[SCAN] TiVS₂Te₂ (P6̄m2, No. 187): magnetic moment = 0.21 μB per atom
[DFT-r2SCAN] Cs₂Cd₂F₄BrCl (I4mm, No. 107), using the Rb₂Cd₂F₄BrCl cell parameters: static dielectric constant = 5.0
[DFT-HSE06] KLa₂NbO₆ (C2/m, No. 12), -2% (001) biaxial strain: lattice constant a = 12.49 Å, lattice constant b = 5.664 Å, lattice constant c = 9.045 Å, density = 5.455 g/cm³, mean distance to the nearest neighbour = 2.112 Å, shortest distance from K to its first shell of neighbours = 2.580 Å
[DFT-PBEsol] YCuTeS (Cm, No. 8) (remark: doubtful): mean electronic relative permittivity = 12.07, long-wavelength refractive index (mean over directions) = 3.474
[LDA (VWN)] MgZnHfTiN₄ (P2/m, No. 10) (remark: doubtful): hole mass (harmonic mean over directions) = 0.410 m_e
[DFT (LDA)] CdPt2Si2 (C2/m) (remark: doubtful: it includes the strain energy of another functional's geometry): formation energy = -0.51 eV per atom
[PET-MAD-S 1.6 (machine-learned potential)] Mg₅PdIn (P4/mmm, No. 123): elastic constant C44 = 32.09 GPa, Poisson's ratio (Hill average) = 0.275, longitudinal speed of sound in a polycrystal = 4.694 km/s, transverse speed of sound in a polycrystal = 2.614 km/s, elastic Debye temperature = 313.7 K
[evGW0@r2SCAN] NaIO₃ (R3m, No. 160): calculated smallest direct gap = 4.568 eV
[rigid-ion Morse (force field)] Zr₂GeSnO₈ (I4̄, No. 82): volume = 11.0 Å³ per atom
[WC] CrPt (P4/mmm, No. 123) (remark: not the ground state; doubtful): magnetic moment = 0.43 μB per atom
[vdW-DF-C09] CdZn₂Se₃ (Imm2, No. 44): volume = 24.7 Å³ per atom
[MACE-MPA-0 (machine-learned potential)] Ga3AlN3P (R3m): lowest optical phonon at the zone centre (negative if imaginary) = 127.6 cm⁻¹
[DFT-HSE06] Pb₃MgSnS₅ (R3m, No. 160): calculated smallest direct gap = 0.770 eV
[DFT-r2SCAN] Pd3Cu (I4/mmm): volume = 14.2 Å³ per atom
[DFT-HSE06] Rh₄Sn₃Pb₅ (P4̄3m, No. 215): bulk modulus = 95 GPa
[DFT-HSE06] K2MgH3F (Immm), +2% biaxial strain in the (001) plane: calculated smallest direct gap = 5.008 eV
[DFT-r2SCAN] SrNb2Au2 (I4/mmm): mean distance to the nearest neighbour = 2.901 Å, lattice constant a = 3.964 Å, lattice constant c = 14.09 Å, mean distance from the Au site to its 5 nearest neighbours = 2.875 Å
[DFT-PBEsol] Sb₂AlP₂As (P3̄m1, No. 164): density = 5.530 g/cm³, mean distance to the nearest neighbour = 2.694 Å, lattice constant a = 3.852 Å, lattice constant c = 9.521 Å, mean distance from the Sb site to its 6 nearest neighbours = 2.813 Å
[DFT-r2SCAN] MgCdZn2O4 (Amm2) (remark: doubtful: two programs disagree under PBEsol): mean lattice thermal conductivity at 300 K = 8.901 W/(m K), mean lattice thermal conductivity at 300 K with a single isotope of each element = 9.206 W/(m K)
[MACE-MPA-0 (machine-learned potential)] In₂AlGa₃Sb₆ (P1, No. 1): formation energy = -0.15 eV per atom
[DFT-PBEsol] PtRuAl₂ (Fm3̄m, No. 225): electron-phonon coupling constant λ = 0.131, electrons' mean free path at 300 K = 55.68 nm
[HSEsol] CaCu2SiTe4 (I-42m): volume = 28.8 Å³ per atom
[DFT-PBEsol] Sr₃Fe₂O₅ (Immm, No. 71) (remark: doubtful): bulk modulus = 108 GPa
[DFT-PBEsol] Mo₃Al₅ (Fmm2, No. 42) (remark: doubtful: it relaxed to a cell whose proportions differ from the given one's by over 8%): elastic Debye temperature = 405.1 K